According to LDA, a neutral Mg vacancy (site 1 of 3) in Mg3Cd2HgS6 [Cm] (36-atom cell, from the pure elements) (remark: doubtful: it includes the strain energy of another functional's geometry) has a formation energy E$_{f}$ of 6.20 eV.

At the PET-OMat-S (machine-learned potential) level, I$_{Br}^{0}$ in Br2 I1 K1 [R$\bar{3}$m] (supercell size: 28 atoms, reference: pure elements) shows a formation energy E$_{f}$ of 0.39 eV.

According to SCAN+rVV10, a neutral Si-on-Ni antisite (10-fold site) in CeNi9Si2 [I41/amd] (24-atom cell, from the pure elements) (remark: doubtful: it includes the strain energy of another functional's geometry) has a formation energy E$_{f}$ of -0.79 eV.

According to HSE06, C$_{S}^{0}$ (next to 6 Ti) in C2 S2 Ti3 Zr1 [P3m1] (supercell size: 32 atoms, reference: pure elements) (remark: doubtful: it includes the strain energy of another functional's geometry) has a formation energy E$_{f}$ of 3.61 eV.